{"formula": "TaRu", "sg": "R3̄m", "case": "Nb_Ta defect, 1/16 substitution", "xc": "MACE-MPA-0 (machine-learned potential)", "substitution energy [eV]": 0.05}
{"formula": "ZrTiH₄", "sg": "C2/m", "case": "Bi_Zr defect, 1/4 substitution", "xc": "DFT-PBEsol", "substitution energy [eV]": 4.42}
{"formula": "ScInN₂", "sg": "R3̄m", "case": "Pb_Sc defect, 1/7 substitution", "xc": "DFT-PBEsol", "substitution energy [eV]": 6.83}
{"formula": "NbZrN₂", "sg": "P6̄m2", "case": "S_N defect, 1/18 substitution", "xc": "MACE-MPA-0 (machine-learned potential)", "substitution energy [eV]": 2.24}